[r2SCAN+U] monoclinic Nd₅Fe₂O₁₂ (C2): V/N = 14.1 Å³/atom
[r2SCAN+U] orthorhombic LiCoNbO₄ (P2₁2₁2₁): heat of formation = -2.40 eV/atom